Q: What does RPBE on r2SCAN+rVV10 geometries give for single Zn atom on unsupported 1H-phase WSe2 monolayer with one substitutional O at an upper-face Se site (remark: not checked against measurements)?
A: The barrier to pass through the sheet from where it lands (from above) is 4.79 eV and the barrier to pass through the sheet from where it lands (from below) is 4.89 eV.

Task: estimate the r2SCAN+rVV10 result for one V atom on a free-standing octahedral (1T) ZrS2 monolayer missing one S atom from the upper face and a nearest S atom from the lower face (remark: not checked against measurements; the empty opening is metastable; assumes that the spin changes freely).
Answer: barrier to pass through the sheet from where it lands 1.18 eV

Task: estimate the rev-vdW-DF2 on r2SCAN+rVV10 geometries result for one Sc atom on free-standing monolayer GaSe with one Se vacancy in the upper face (remark: not checked against measurements; may not be converged; a trap on the path costs more to leave; from below, a trap on the path costs more to leave; leaving the opening costs more).
Answer: barrier to pass through the sheet from where it lands (from above) 0.91 eV and barrier to pass through the sheet from where it lands (from below) 0.48 eV

Q: What does HSE06-D3(BJ) on r2SCAN+rVV10 geometries give for one S atom on free-standing monolayer 1H-MoS2 with O in place of one S of the upper face (remark: r2SCAN+rVV10 missed the one such barrier measured; bonds of the sheet break open; the guest pulls one of the sheet's atoms from its place; the atom probably desorbs more easily than it passes; changing places with one of the sheet's atoms may be far easier; partly strain, at r2SCAN+rVV10's lattice constant)?
A: The barrier to pass through the sheet from where it lands (from above) is 5.26 eV and the barrier to pass through the sheet from where it lands (from below) is 5.27 eV.

Q: What does rev-vdW-DF2 on r2SCAN+rVV10 geometries give for one Cr atom on free-standing monolayer 1H-MoS2 with one S vacancy in the top face, under 6% biaxial tensile strain (remark: not checked against measurements; from below, a trap on the path costs more to leave; this method shows no barrier at that structure)?
A: The barrier to pass through the sheet from where it lands (from below) is -0.04 eV.

Task: estimate the rev-vdW-DF2 on r2SCAN+rVV10 geometries result for single Pt atom on suspended pristine single-layer 1H-WSe2, 4% biaxial tension applied (remark: not checked against measurements; the top is a crossing of two electronic states; a trap on the path costs more to leave; assumes that the spin changes freely).
Answer: barrier to pass through the sheet from where it lands 1.11 eV

Q: What does r2SCAN+rVV10 give for one cadmium atom on an unsupported GaS monolayer with one sulfur vacancy on the upper side (remark: not checked against measurements)?
A: The barrier to pass through the sheet from where it lands (from above) is 2.01 eV and the barrier to pass through the sheet from where it lands (from below) is 1.85 eV.

Task: estimate the rev-vdW-DF2 on r2SCAN+rVV10 geometries result for one boron atom on suspended defect-free monolayer 1H-WS2 (remark: r2SCAN+rVV10 missed the one such barrier measured; bonds of the sheet break open; only between two bound sites, not for getting free; partly strain, at r2SCAN+rVV10's lattice constant).
Answer: barrier to pass through the sheet from where it lands 0.41 eV

Task: estimate the r2SCAN+rVV10 result for Cd adatom on freestanding h-BN (monolayer) with a four-atom pore, made by removing one N and its three neighbours, with all 6 rim atoms replaced by O (remark: not checked against measurements).
Answer: barrier to pass through the sheet from where it lands 1.76 eV

Q: What does r2SCAN+rVV10 give for single V atom on unsupported 1H-phase MoSe2 monolayer with one substitutional O at an upper-face Se site (remark: not checked against measurements; a trap on the path costs more to leave; assumes that the spin changes freely)?
A: The barrier to pass through the sheet from where it lands (from above) is 2.00 eV and the barrier to pass through the sheet from where it lands (from below) is 1.55 eV.

Task: estimate the rev-vdW-DF2 on r2SCAN+rVV10 geometries result for single cadmium adatom on suspended monolayer GaSe without defects (remark: not checked against measurements).
Answer: barrier to pass through the sheet from where it lands 2.30 eV

Task: estimate the r2SCAN+rVV10 result for single Pb atom on freestanding 1T-TiS2 monolayer with one S vacancy in the top S layer (remark: not checked against measurements; assumes that the spin changes freely).
Answer: barrier to pass through the sheet from where it lands (from above) 3.83 eV and barrier to pass through the sheet from where it lands (from below) 3.72 eV